Simulation summary

| compound | symmetry | case | theory | remark | solution energy of Na relative to bulk Na and bulk Ta [eV] |
|---|---|---|---|---|---|
| TaN | #187 | Na_Ta center | PBEsol on r2SCAN geometries | not checked against measurements; a structure wasn't relaxed in its final electronic state | 3.98 |